Q: What does r2SCAN+rVV10 give for the reaction Hacac → acac* + H* (by O-H scission, opening one of the surface's Si-Si bonds; Hacac = acetylacetone (enol)) on Si(100) (2×1) reconstructed surface with every dimer atom capped by one H (in-plane cell area 1.18 nm²) (remark: this method missed its lab check on barriers; the saddle may be that of another motion)?
A: The transition-state energy relative to the adsorbed state is 1.32 eV and the apparent barrier (transition state vs. separated reactants) is 0.93 eV.